| crystal | space group | system | method | remark | result |
|---|---|---|---|---|---|
| CCN adsorbed at the Ni-terminated (100) face of δ-Ni₂Si, with axes b < a < c | - | - | rev-vdW-DF2 | - | q_ads (Bader) -1.21 e; work function shift on adsorption at 1 adsorbate per 1.05 nm² 0.48 eV; ω_max of the adsorbate (harmonic) 1886 cm^-1 |
| the gas-phase dissociative electron attachment e⁻ + BH(NHMe)2 → B(NHMe)2 + H⁻ | - | - | PBE0-D3(BJ)//ωB97X-D3(BJ) | not checked against measurements | thermochemical reaction threshold ΔE(0 K) 3.80 eV |
| substitutional N on the O site in amorphous In-Zn-O (In:Zn = 2:1) | - | mean over 3 sites with 3 In around the replaced O | HSE06 hybrid DFT | a learned potential made the glass; not checked against measurements, and a related check on crystals missed | ε(1+/1−) − Ev 1.57 eV |
| gaseous Al(OSiH3) | - | name: (siloxo)aluminium | ωB97M-V//ωB97X-D3(BJ) | - | ground state multiplicity M 1 |
| electron-attachment-induced SiH₃ loss from gas-phase Hf(SiH₃)Cl₃ giving HfCl₃⁻ | - | - | r²SCAN-D4//ωB97X-D3(BJ) | not checked against measurements | thermochemical reaction threshold ΔE(0 K) 1.40 eV |
| GaP | - | O_P center, charge 0, spin 1/2, about C3v symmetry, nucleus: P with 4 Ga at 2.35 to 2.39 Å, 4.42 Å from the atom with the most spin, mean of 6 alike | PBEsol on HSE06 geometries | the isotropic part lacks core polarization; in a test radical the isotropic part was over 25% off the all-electron value | ³¹P Fermi contact hyperfine constant 4.74 MHz; ³¹P anisotropic hyperfine coupling constant b (A∥ = a + 2b) 2.58 MHz |
| InTaS2 | P-6m2 | r2SCAN structure | HSE06 + Boltzmann transport with a constant mean free path | not checked against measurements | transverse ordinary magnetoresistance Δρ/ρ0 (three-axis mean, B × mean free path = 100 T·nm) 1.2 %; transverse ordinary magnetoresistance Δρ/ρ0 (three-axis mean, B × mean free path = 1000 T·nm) 34 %; longitudinal orbital MR (three-axis average, field × mean free path = 100 T nm) 0.35 %; longitudinal orbital MR (three-axis average, field × mean free path = 1000 T nm) 6.4 % |
| Ge | P6₃/mmc | (0001) intrinsic stacking fault with ...ABABCBCB... stacking | PBEsol on r²SCAN geometries | not checked against measurements | fault energy per unit area -40.2 mJ/m² |
| amorphous MoO₃ surface (4.1 OH nm⁻²) representing the native oxide on Mo relative to the amorphous SiO₂ surface (4.1 OH nm⁻²) | - | initial uptake of trichloro(cyclopentadienyl)hafnium with no inhibitor, precursor supplied at 10 Pa | transition-state theory on HSE06-D3(BJ)//r²SCAN+rVV10 (no better than guessing on published processes) | r2SCAN+rVV10 missed its lab check on sticking probabilities; first steps on ideal surfaces, not a film's selectivity; one patch of a glass that a learned potential made; the limits are for a further step that takes 1 s or no time; the slab has a lower form; this approach missed its lab check on selectivity; uptake on SiO2 may be too low | lower-bound log₁₀ uptake-rate ratio, oxidised Mo/SiO₂, at 150 °C -3.2; lower-bound log₁₀ uptake-rate ratio, oxidised Mo/SiO₂, at 250 °C -2.1; lower-bound log₁₀ uptake-rate ratio, oxidised Mo/SiO₂, at 350 °C -1.3; upper limit of the base-10 logarithm of the uptake rate on oxidised molybdenum relative to SiO₂ at 150 °C 0.3; upper limit of the base-10 logarithm of the uptake rate on oxidised molybdenum relative to SiO₂ at 250 °C 0.8; upper limit of the base-10 logarithm of the uptake rate on oxidised molybdenum relative to SiO₂ at 350 °C 0.9 |
| gas-phase reaction SeCl(OiPr) → SeCl + OiPr | - | - | a collision-limit estimate on PBE0-D3(BJ) | not checked against measurements | log10 of an upper bound on the high-pressure rate constant in s⁻¹ at 200 °C -6.6; log10 of an upper bound on the high-pressure rate constant in s⁻¹ at 300 °C -2.2; log10 of an upper bound on the high-pressure rate constant in s⁻¹ at 400 °C 0.8 |
| W(110) slab with a SiH₃ adsorbate layer | - | in-plane cell area 1.14 nm² | r²SCAN+rVV10//rev-vdW-DF2 | at best metastable in rev-vdW-DF2 | average formation energy per adsorbate at a coverage of 5.3 nm⁻², relative to gas-phase SiH₄ and H₂ -2.69 eV; average formation energy per adsorbate at a coverage of 6.1 nm⁻², relative to gas-phase SiH₄ and H₂ -2.46 eV; average formation energy per adsorbate at a coverage of 7.0 nm⁻², relative to gas-phase SiH₄ and H₂ -2.08 eV |
| bcc Mo(110) / L12 Al3Zr(111) junction | - | bottom-to-top order, commensurate at 12:3 surface unit cells, ≤2.9% strain, close-packed directions aligned | r2SCAN meta-GGA | this method missed its lab check; an idealized interface | work of adhesion of Al₃Zr on Mo 3.72 J m-2 |
| the aqueous cleavage of the Ga-O bond of Ga(OH)2(H2O)-OGa(OH)2(H2O) (a cluster model of Ga2O3) by HF with H3O⁺ | - | 3 further explicit waters, etchant at 1 mol/L, its parts already together, a path on which the metal first binds the new group | ωB97M-V/C-PCM//B3LYP-D4 | this method missed its lab check; includes the metal's uptake of water; the metal may hold too few waters; forms with a further bridge, which can be much lower, were left out | G(reactant complex) − G(separated reactants) at 25 °C -39.7 kJ/mol; ΔG‡(TS1) vs. separated reactants (Ga–F formation, 25 °C) -21.8 kJ/mol; relative Gibbs energy ΔG of the intermediate (bond uncleaved, incoming non-water group bound to the metal, 25 °C, separated reactants as zero) -109.7 kJ/mol; G(TS2) − G(separated reactants) for Ga–O bond breaking with H transfer at 25 °C -48.9 kJ/mol; product-complex free energy at 25 °C, referenced to the free reactants -59.3 kJ/mol |
| 4H-SiC(0001):OH (all top Si atoms singly terminated) | - | Hf atom (bonded to 4 I, and to 3 O of the surface) of intact adsorbed HfI4, adsorbed at a surface density of 1.02 × 10¹⁴ per cm² | HSE06 ΔSCF on r²SCAN+rVV10 geometries | not checked against measurements; an idealized termination; less sure for a transition metal in a compound | Hf 4f7/2 chemical shift referenced to the hafnium atom bonded to 4 I in the free HfI₄ molecule -1.60 eV |
| the gas-phase dissociative ionization e⁻ + GeMe3(OSiMe3) → GeMe2(OSiMe3)⁺ + CH3 + 2 e⁻ | - | - | B2GP-PLYP-D3(BJ)//ωB97X-D3(BJ) | not checked against measurements | thermochemical reaction threshold ΔE(0 K) 9.54 eV |
| D019 MoRh₃ | - | - | DFT (PBEsol) | not checked against measurements | λ 0.414; a-axis transport EPC constant 0.391; λtr along the c axis 0.406; ωln (log-averaged phonon frequency) 22.1 meV |
| a-InGaZnO (In:Ga:Zn = 2:1:1) | - | O atom (bonded to 4 In; 3.86 Å from the defect) at an O vacancy holding two H (charge +2; as one H on metal and a hydroxyl; the missing O was bonded to 1 In, 1 Ga and 1 Zn; nearest metals Ga at 1.8 Å, Zn at 2.1 Å, In at 2.1 Å, Ga at 3.0 Å and Zn at 3.6 Å) | HSE06 on r²SCAN geometries | such values missed their lab check; a learned potential made the glass; includes a lasting rearrangement of the glass | electric quadrupole coupling constant C_Q of the O-17 nucleus -2.60 MHz |
| monoclinic ZrO2 | P21/c | interstitial N, charge 0, spin 1/2, about C1 symmetry, nucleus: O with 3 Zr at 2.05 to 2.17 Å, 2.52 Å from the atom with the most spin | HSE06 hybrid DFT | this charge is never the stable one | ¹⁷O isotropic hyperfine coupling constant -14.1 MHz; electron–nuclear dipolar coupling constant T for ¹⁷O (A∥ = A_iso + 2T) -8.15 MHz; ¹⁷O quadrupolar coupling constant CQ -0.81 MHz; ηQ 0.88; local spin population from Voronoi analysis 0.046 electrons; l = 0 projected spin population in the atom's PAW sphere 0.002 electrons |
| silicon (100)-(2×1) surface with one NH₂ group and one hydrogen atom per dimer and the groups lined up on one side of the row | - | band of the antisymmetric N-H stretch of NH2 bonded to Si (the lower in wavenumber of 2 such; one mode per cell) at the reacting site after the step N-H* + MoO2Cl2 → N-MoO2Cl* + HCl, in-plane cell area of 1.2 nm² | DFT (PBEsol) | not checked against measurements; the product may have lower forms; rough, from few k-points | infrared intensity per cell, sum of the two in-plane polarizations 58 km/mol |
| O-deficient site (V_O) with added F close to the a-Al₂O₃/a-InGaZn₄O₇ interface | - | 0.4 angstroms inside the Al₂O₃ (amorphous) from interface 2 | HSE06 hybrid DFT | one site in one model; not checked against measurements | energy gain on capture of a free F atom (positive if bound) without change of the charge state +1 6.52 eV |
| GaAl7N8 | Cm | Zn on Ga's site, an ordered alloy | r2SCAN meta-GGA | - | net atomic charge of Zn from Bader analysis, defect charge state -1 1.09 e |
| β-Si₃N₄(0001) slab capped with 6.0 NH₂/nm² and 6.0 NH/nm² | - | etch step (*N)2(*NH)TiF + HF(g) + H2O(g) → (*N)2TiF2···*NH2 + H2O(g) (HF adding across the Ti-N back bond (to *NH), with H2O as the proton's relay; Ti in place of the reacting Si atom), simulation cell of 1.50 nm² | r²SCAN+rVV10 | - | new Ti-F bond length in the product 1.89 Å; new N-H bond length in the product 1.03 Å |
| the gas-phase silylation WCl5 + SiHCl3 → W(SiCl3)Cl4 + HCl | - | - | transition-state theory with Eckart tunneling on PBE0-D3(BJ)//ωB97X-D3(BJ) (ωB97X-V for some structures) | not checked against measurements; strong spin-orbit coupling is left out | log₁₀ of the second-order rate constant (cm³ molecule⁻¹ s⁻¹) in the infinite-pressure limit at 100 °C -30.2; log₁₀ of the second-order rate constant (cm³ molecule⁻¹ s⁻¹) in the infinite-pressure limit at 200 °C -26.9; log₁₀ of the second-order rate constant (cm³ molecule⁻¹ s⁻¹) in the infinite-pressure limit at 300 °C -24.7; log₁₀ of the second-order rate constant (cm³ molecule⁻¹ s⁻¹) in the infinite-pressure limit at 400 °C -23.1 |
| decomposition of surface-bound Ir(C₂H₅)(CO)₃ to surface-bound Ir(C₂H₄)(CO)₃ and hydrogen adatom on Ir(111) | - | - | RPBE//rev-vdW-DF2 | a ligand is bound by another atom than usual; only an estimate, as no saddle converged; further bonds break past the saddle | activation energy from the adsorbed reactant 0.56 eV |